niobium vanadium sulfide (NbV7S14) (P-3, #147) was studied in r2SCAN meta-GGA, where its K_0 equals 62 GPa.